Computed values

With r²SCAN, we obtain for CrFe2Al (space group Fm-3m) a density of states N(E) averaged over approximately EF ± 0.2 eV of 0.661 states/eV per atom, an average electron speed at the Fermi level of 1.545 10⁵ m/s, a spin polarization near the Fermi level of 99.73 % and a largest local spin magnetic moment μ_spin of 1.535 μB.
Calculations on HfTaO4 (space group P-4m2) with r²SCAN yield a density of states N(E) averaged over approximately EF ± 0.2 eV of 0.691 states/eV per atom.